Computed values

crystal	space group	system	functional	result
MgYbGa4	P-6m2, #187	(11-20)-oriented surface, film thickness 8.7 Å	HSE06	calculated band gap 0.00 eV
ScVAu4	P4/mmm, #123	-	r2SCAN	lattice constant a 3.481 Å; lattice constant c 8.653 Å; density 14.00 g/cm³; mean distance to the nearest neighbour 2.817 Å; shortest distance between two atoms 2.754 Å
SrMoF6	Fm-3m	-	HSE06	net magnetic moment 0.25 μB/atom
TiMnO4	P2_1/c, #14	neutral point defect v_O (next to 2 Mn and 1 Ti), 36 atoms per supercell	vdW-DF-C09	net spin moment of the cell 0.000 μB; largest spin moment on one atom 3.245 μB